According to r2SCAN+rVV10, P63/mmc Sc2O2S(0001) on R3m InSe(0001) has a work of separation of 0.26 J/m², a shortest distance across of 3.22 Å and an interface dipole of 0.09 eV. At the r2SCAN+rVV10 level, a film of RbAu(110) on cubic SrZrO3(110) shows a work of separation of 0.97 J/m², a shortest distance across of 2.87 Å and an interface dipole of -1.16 eV. At the r2SCAN+rVV10 level, Pnnm CrB4(100) on P-6m2 NbN(10-11) shows a work of separation of 4.65 J/m², a shortest distance across of 2.01 Å and a contact potential of 0.25 eV. At the r2SCAN+rVV10 level, Bi(0001) on CaMoO4(001) (remark: this method failed a lab check: a work of adhesion's change between two substrates) shows a work of separation of 0.28 J/m², a work of adhesion (at most twice the metal's surface energy) of 0.28 J/m² and a contact angle of 96 degrees. At the r2SCAN+rVV10 level, a film of ZrPtGe(100) on AlInP2(001) [zincblende (100)] (remark: this method failed a lab check: work of separation) shows a work of separation of 2.76 J/m². At the r2SCAN+rVV10 level, a film of CdP2(100) on Cu2ZnSnS4(100) shows a work of separation of 0.74 J/m², a shortest distance across of 2.14 Å and an interface dipole of -0.67 eV. At the r2SCAN+rVV10 level, In(101) on tetragonal zirconia-type ZrO2(101) (remark: this method failed a lab check: a work of adhesion's change between two substrates) shows a work of separation of 0.53 J/m², a work of adhesion (at most twice the metal's surface energy) of 0.53 J/m² and a contact angle of 89 degrees. At the r2SCAN+rVV10 level, Fm-3m NdN(100) on R-3c Al2O3(11-23) shows a work of separation of 2.19 J/m², a shortest distance across of 1.83 Å and an interface dipole of -0.78 eV. At the r2SCAN+rVV10 level, a film of Rh(111) on In4Sn3O12(001) (remark: this method failed a lab check: work of separation) shows a work of separation of 2.04 J/m². At the r2SCAN+rVV10 level, Sb(0001) on LaGaO3(100) (remark: this method failed a lab check: a work of adhesion's change between two substrates) shows a work of separation of 0.43 J/m², a work of adhesion (at most twice the metal's surface energy) of 0.43 J/m² and a contact angle of 65 degrees. At the r2SCAN+rVV10 level, Ia-3 La2O3(110) on I4mm BaSrTi2O6(100) [perovskite (110)] shows a work of separation of 1.29 J/m², a shortest distance across of 1.87 Å and an interface dipole of -2.04 eV. At the r2SCAN+rVV10 level, a film of MgCu2(111) on KNO3(11-20) (remark: this method failed a lab check: work of separation) shows a work of separation of 0.63 J/m². At the r2SCAN+rVV10 level, a film of CrB4(001) on B6O(0001) (remark: this method failed a lab check: work of separation) shows a work of separation of 4.73 J/m². According to r2SCAN+rVV10, a film of hexagonal MoS2(0001) on YTaO4(001) has a work of separation of 0.34 J/m², a shortest distance across of 2.95 Å and an interface dipole of -0.06 eV. According to r2SCAN+rVV10, Fd-3m Ge(100) on I-42d ZnGeAs2(100), fit 2 has a work of separation of 1.37 J/m², a shortest distance across of 2.45 Å and an interface dipole of -0.24 eV. According to r2SCAN+rVV10, Ta(110) on TiSi(110) (remark: this method failed its lab check) has a work of separation of 3.67 J/m², a work of adhesion (at most twice the metal's surface energy) of 3.67 J/m² and a contact angle of 73 degrees.